First-principles data

- TaW3S7Te [P1], Cl substituting for S (site 3 of 7), 1 in 14: mBEEF (remark: doubtful: it includes the strain energy of another functional's geometry) substitutional energy -0.19 eV